DFT results

Compound	Case	Theory	Remark	a-axis Born effective charge averaged over the Sr atoms [e]	Mean Born charge of strontium in the b direction [e]	Mean cc component of the Born effective charge tensor of Sr [e]	a-axis Born effective charge averaged over the K atoms [e]	Mean Born charge of potassium in the b direction [e]	Mean cc component of the Born effective charge tensor of K [e]
K_Sr–V_O co-doped perovskite SrZrO3 (2 K_Sr and 1 V_O in 8 formula units)	lowest-energy configuration found, zero stress, space group Pm, pseudocubic axes with a ≤ b ≤ c	PBEsol on r²SCAN+rVV10 geometries	not checked against measurements	2.40	2.52	2.53	1.24	1.14	1.17